## GeC3O8 (C2), uniaxial strain ε = +3% along [100]
CHGNet 0.3.0+D3(BJ) (machine-learned potential) results
strain energy: 2.277 meV per atom
tension-positive uniaxial stress: 2.915 GPa

## Cd2TiSnO6 (R3), +1.6% biaxial strain in the (0001) plane
PBEsol results
strain energy: 5.134 meV per atom
avg. in-plane stress (+ = tension): 4.780 GPa

## gallium (Ga) (I-43d), +3% strain along [110], no Poisson relaxation
PET-OMat-S (machine-learned potential) results
strain energy: -0.615 meV per atom
tension-positive uniaxial stress: 0.545 GPa

## yttrium orthoaluminate (YAlO3) (R-3c), +3% biaxial strain in (0001), no Poisson relaxation
PET-OMat-S (machine-learned potential) results
strain energy: 28.11 meV per atom
avg. in-plane stress (+ = tension): 13.61 GPa

## α-tantalum, (001) biaxial strain, ε = +2%
spline MEAM (force field) results
strain energy: 11.26 meV per atom
avg. in-plane stress (+ = tension): 4.715 GPa

## Cu6SeS5 (Cm), -0.8% biaxial strain in the (010) plane
PET-OMat-S (machine-learned potential) results
strain energy: 0.843 meV per atom
avg. in-plane stress (+ = tension): -0.961 GPa

## Al5GaN6 (P31m), uniaxial strain ε = -1.5% along [0001]
PBEsol results
strain energy: 2.449 meV per atom
tension-positive uniaxial stress: -4.740 GPa

## ordered Al0.5Ga1.5O3 (R3), (10-10) biaxial strain, ε = +1.6%
PET-OMAD-S (machine-learned potential) results
strain energy: 5.648 meV per atom
avg. in-plane stress (+ = tension): 5.871 GPa

## Ti5NbC3N3 (Cm), uniaxial strain ε = -2.4% along [100]
PET-OMat-S (machine-learned potential) results
strain energy: 7.025 meV per atom
tension-positive uniaxial stress: -9.248 GPa

## pyrite-type ruthenium disulfide, (001) biaxial strain, ε = -1.5%
r2SCAN results
strain energy: 10.78 meV per atom
avg. in-plane stress (+ = tension): -7.707 GPa

## HfTiS2Se2, nanosheet, +1.6% uniaxial strain along the shortest lattice vector
r2SCAN results
strain energy: 2.072 meV per atom
in-plane uniaxial stress (+ tensile, − compressive): 1.185 N/m

## ordered Mg0.6Zn0.4O (C2/m), (001) biaxial strain, ε = +1.6%
PBE results
strain energy: 4.007 meV per atom
avg. in-plane stress (+ = tension): 4.171 GPa

## PtCoOSe (R3m), (10-10) biaxial strain, ε = -2.4%
PBE results
remark: doubtful
strain energy: 15.81 meV per atom

## CdZnGa4O8 (C2/m), (001) biaxial strain, ε = -0.5%
PBE results
strain energy: 0.615 meV per atom
avg. in-plane stress (+ = tension): -1.509 GPa

## stishovite (silica) (P42/mnm), +6.75% shear, axes [001] and [110]
SevenNet-l3i5 (machine-learned potential) results
strain energy: 21.76 meV per atom
τ: 12.79 GPa

## RbLaAsCl (R3m), +1% biaxial strain in the (0001) plane
PBE results
strain energy: 0.943 meV per atom
avg. in-plane stress (+ = tension): 0.564 GPa